[PBE] orthorhombic ordered W0.25Mo0.75 (#67), (110) face, 7.8 Å film: WF = 4.25 eV